Calculated properties

NbSe2 (niobium(IV) selenide), freestanding sheet, biaxially strained in plane by +1.5%; MACE-MPA-0 (machine-learned potential); wavenumber of the lowest-lying optical phonon at the Brillouin zone centre (negative if imaginary): 108.8 1/cm
Ga7N2As5 (R3m, No. 160); SevenNet-l3i5 (machine-learned potential); wavenumber of the lowest-lying optical phonon at the Brillouin zone centre (negative if imaginary): 28.47 1/cm
HfZr3Se8 (P-4m2, No. 115); MACE-MPA-0 (machine-learned potential); wavenumber of the lowest-lying optical phonon at the Brillouin zone centre (negative if imaginary): -36.07 1/cm
NiAs-type titanium monosulphide, under biaxial strain of +2.25% in the (0001) plane; r²SCAN; wavenumber of the lowest-lying optical phonon at the Brillouin zone centre (negative if imaginary): 236.2 1/cm
Hg5Se2Te3 (I-4m2, No. 119), in the Cd5Se2Te3 lattice; PBEsol; wavenumber of the lowest-lying optical phonon at the Brillouin zone centre (negative if imaginary): 14.27 1/cm
wurtzite cadmium monosulfide (P63mc, No. 186); PBE; wavenumber of the lowest-lying optical phonon at the Brillouin zone centre (negative if imaginary): 43.43 1/cm
Cu2FeH6 (Fm-3m, No. 225); PBEsol; wavenumber of the lowest-lying optical phonon at the Brillouin zone centre (negative if imaginary): -564.1 1/cm
Bi4S3Te3 (Immm, No. 71); MACE-MPA-0 (machine-learned potential); wavenumber of the lowest-lying optical phonon at the Brillouin zone centre (negative if imaginary): -123.7 1/cm
CaEuTi2O6 (I-42m, No. 121); MACE-MPA-0 (machine-learned potential); wavenumber of the lowest-lying optical phonon at the Brillouin zone centre (negative if imaginary): -96.93 1/cm
MnCo4Ni3 (P-4m2); MEAM (force field); wavenumber of the lowest-lying optical phonon at the Brillouin zone centre (negative if imaginary): 144.7 1/cm
Pd4Au3Ag (C2/m, No. 12); MACE-MPA-0 (machine-learned potential); wavenumber of the lowest-lying optical phonon at the Brillouin zone centre (negative if imaginary): 57.71 1/cm
Nb5CN4 (R-3m, No. 166); PET-MAD-S 1.6 (machine-learned potential); wavenumber of the lowest-lying optical phonon at the Brillouin zone centre (negative if imaginary): 84.53 1/cm
Al3P2As (P3m1, No. 156), ε = +1.5% along [0001], all other strain components zero; SevenNet-0 (machine-learned potential); wavenumber of the lowest-lying optical phonon at the Brillouin zone centre (negative if imaginary): 86.44 1/cm
Sc5BN6 (R32); MACE-MPA-0 (machine-learned potential); wavenumber of the lowest-lying optical phonon at the Brillouin zone centre (negative if imaginary): 68.66 1/cm
Mg2CdZnO4 (Pm, No. 6), under biaxial strain of +1% in the (001) plane; PBEsol; wavenumber of the lowest-lying optical phonon at the Brillouin zone centre (negative if imaginary): 78.56 1/cm
PbSi5C6 (P3m1, No. 156); PET-MAD-S 1.6 (machine-learned potential); wavenumber of the lowest-lying optical phonon at the Brillouin zone centre (negative if imaginary): 70.71 1/cm
Pd3In2PCl (R3m, No. 160); SevenNet-l3i5 (machine-learned potential); wavenumber of the lowest-lying optical phonon at the Brillouin zone centre (negative if imaginary): 34.46 1/cm
NbH (niobium monohydride) (I4/mmm, No. 139), under biaxial strain of +1.5% in the (001) plane; PBEsol; wavenumber of the lowest-lying optical phonon at the Brillouin zone centre (negative if imaginary): -445.1 1/cm
CoCuMo2 (P4/mmm, No. 123); PBEsol; wavenumber of the lowest-lying optical phonon at the Brillouin zone centre (negative if imaginary): 131.8 1/cm
YLuCl6, freestanding sheet, biaxially strained in plane by +0.75%; r²SCAN; wavenumber of the lowest-lying optical phonon at the Brillouin zone centre (negative if imaginary): 58.33 1/cm
PbSe (lead monoselenide), freestanding sheet, biaxially strained in plane by +2%; PW91; wavenumber of the lowest-lying optical phonon at the Brillouin zone centre (negative if imaginary): -25.18 1/cm
HfTiW2N4O4 (Cm, No. 8); PET-OMat-S (machine-learned potential); wavenumber of the lowest-lying optical phonon at the Brillouin zone centre (negative if imaginary): -33.53 1/cm
wurtzite aluminium nitride; LDA; wavenumber of the lowest-lying optical phonon at the Brillouin zone centre (negative if imaginary): 241.6 1/cm; average high-frequency dielectric constant: 4.418; vs expt.: electronic permittivity 4.6
CdHgS2 (P3m1, No. 156); PET-MAD-S 1.6 (machine-learned potential); wavenumber of the lowest-lying optical phonon at the Brillouin zone centre (negative if imaginary): 29.26 1/cm